First-principles data

r²SCAN+rVV10 with HSE06 band edges run on tetragonal AlInP2 (100) [zincblende (110)]/hexagonal GdInO3 (11-20) heterojunction (remark: 4f levels left out) finished: Ev(AlInP2) - Ev(GdInO3) = 2.45 eV, Ec(AlInP2) - Ec(GdInO3) = 1.10 eV
r²SCAN+rVV10 with dielectric-dependent hybrid r²SCAN band edges run on I-42d ZnSnAs2(110) on F-43m GaAs(110) (remark: not checked against measurements) finished: Ev(ZnSnAs2) - Ev(GaAs) = 0.15 eV, Ec(ZnSnAs2) - Ec(GaAs) = -0.58 eV
r²SCAN+rVV10 with HSE06 band edges run on hexagonal CdS (10-10)/tetragonal BaWO4 (101) heterojunction finished: Ev(CdS) - Ev(BaWO4) = 1.62 eV, Ec(CdS) - Ec(BaWO4) = -2.41 eV
r²SCAN+rVV10 with HSE06 band edges run on cubic SiC2N4 (110)/trigonal La2O2S (01-11) heterojunction finished: Ev(SiC2N4) - Ev(La2O2S) = -1.03 eV, Ec(SiC2N4) - Ec(La2O2S) = 0.45 eV
r²SCAN+rVV10 with dielectric-dependent hybrid r²SCAN band edges run on tetragonal CuInSe2 (103)/tetragonal AgInS2 (103) heterojunction, coincidence cell 3 (remark: not checked against measurements) finished: Ev(CuInSe2) - Ev(AgInS2) = 0.73 eV, Ec(CuInSe2) - Ec(AgInS2) = -0.25 eV
r²SCAN+rVV10 with HSE06 band edges run on Cmc21 BaMgF4(010) on Pca21 CoAsS(120) finished: Ev(BaMgF4) - Ev(CoAsS) = -4.74 eV, Ec(BaMgF4) - Ec(CoAsS) = 2.94 eV
r²SCAN+rVV10 with HSE06 band edges run on tetragonal K2HgO2 (001)/cubic Si (100) heterojunction finished: Ev(K2HgO2) - Ev(Si) = 0.08 eV, Ec(K2HgO2) - Ec(Si) = 2.25 eV
r²SCAN+rVV10 with HSE06 band edges run on trigonal ZrSe2 (0001)/cubic BP (111)B heterojunction finished: Ev(ZrSe2) - Ev(BP) = -0.03 eV, Ec(ZrSe2) - Ec(BP) = -1.13 eV
HSE06 run on F-43m CuBr(100) on P-4m2 InGaP2(001) [zincblende (100)], fit 4 (remark: not checked against measurements) finished: Ev(CuBr) - Ev(InGaP2) = 0.52 eV, Ec(CuBr) - Ec(InGaP2) = 0.91 eV
r²SCAN+rVV10 with HSE06 band edges run on Pca21 HfO2(110) on Fm-3m ZrO2(110) finished: Ev(HfO2) - Ev(ZrO2) = -0.26 eV, Ec(HfO2) - Ec(ZrO2) = 0.78 eV
r²SCAN+rVV10 with HSE06 band edges run on Pm-3m RbAu(110) on Pna21 ZnGeN2(010) finished: Ev(RbAu) - Ev(ZnGeN2) = 1.67 eV, Ec(RbAu) - Ec(ZnGeN2) = -1.41 eV
r²SCAN+rVV10 with HSE06 band edges run on P42/mnm GeO2(100) on Fm-3m Li2Se(110) finished: Ev(GeO2) - Ev(Li2Se) = -1.50 eV, Ec(GeO2) - Ec(Li2Se) = -1.43 eV